First-principles data

Task: estimate the PBEsol result for Ba3 Cd1 O4 (Cmmm) (constrained to the Ba3SrO4 lattice).
Answer: average electron effective mass 0.30 m₀

Q: What does PBEsol give for Ca2CPNIBr (Pm)?
A: The average electron effective mass is 1.53 m₀.

Task: estimate the r2SCAN result for Cr1 Hf1 Na1 Te4 (Cm) (remark: doubtful: the gap is so narrow that the bands may be inverted).
Answer: average electron effective mass 0.51 m₀

Task: estimate the HISS result for C4H6 (C2/m) ((001)-plane biaxial strain: -2.25%).
Answer: average electron effective mass 0.64 m₀

Q: What does r²SCAN+D3(BJ) give for At2 Ca1 (P-3m1) ((0001)-plane biaxial strain: +3%)?
A: The average electron effective mass is 0.22 m₀.

Q: What does r²SCAN+rVV10 give for C10H10O4Se2 (P-1) (on the lattice of C10H10O4S2) (remark: doubtful)?
A: The average electron effective mass is 1.54 m₀.

Q: What does r2SCAN give for a sheet of InGa2TeSe2 (+1% uniaxial strain in its plane, at right angles to a shortest lattice vector)?
A: The average electron effective mass is 0.17 m₀.

Q: What does TASK give for F (Fmmm)?
A: The average electron effective mass is 2.53 m₀.

Task: estimate the PBEsol result for Al1 Be2 Ga1 P6 Si2 (P1) (remark: doubtful).
Answer: average electron effective mass 0.33 m₀

Q: What does HSE06 give for Mg1 Pb2 Te4 Zn1 (Pm)?
A: The average electron effective mass is 0.47 m₀.

Task: estimate the rVV10 result for C14H10N4O4 (P-1).
Answer: average electron effective mass 3.98 m₀

Q: What does r²SCAN+D3(BJ) give for C4Te6 (P21/c)?
A: The average electron effective mass is 0.65 m₀.

Q: What does SCAN give for O8 P2 Rb1 Ta1 (C2/m) (uniaxial strain ε = +1.5% along [001]) (remark: doubtful)?
A: The average electron effective mass is 1.30 m₀.

Task: estimate the optB88-vdW result for cinnabar-type HgSe (P3_221) (applied [11-20]–[1-100] shear of +3.6%).
Answer: average electron effective mass 0.59 m₀
Measurements on unstrained HgSe (zinc blende, F-43m) find an electron mass of 0.03 m_e.

Q: What does r2SCAN give for Ag1 Cl6 Fr1 Ga1 K1 (F-43m)?
A: The average electron effective mass is 0.29 m₀.

Task: estimate the BLYP result for Sr2CdZnO2Se2 (P3m1).
Answer: average electron effective mass 0.19 m₀